DFT results

| compound | space group | case | method | remark | change in work of separation per C solute atom vs. the undoped crystal, without surface relaxation [eV] | maximum traction under rigid separation [GPa] | relative change in peak traction with respect to the pure crystal [%] |
|---|---|---|---|---|---|---|---|
| Co | P63/mmc | cleavage through a sheet of interstitial C in the (0001) plane, 4.78 C per nm² or 1 per 4 primitive cells of the plane, neutral cell, cut between atomic planes 1.98 Å apart | GGA-PBEsol | not checked against measurements | 0.50 | 42.6 | 17.5 |